Simulation summary

According to r²SCAN+rVV10, ordered In0.5Ga0.5S(010) surface (P2_1/m, monoclinic) (film 7.3 angstroms in thickness) has an E_surf of 0.4 J/m2.